Calculated properties

- Sn2SiSe4 [No. 14]: DFT-HSE06 computed E_gap 1.81 eV
- BaNiAtO6 [No. 5]: DFT-HSE06 computed E_gap 2.21 eV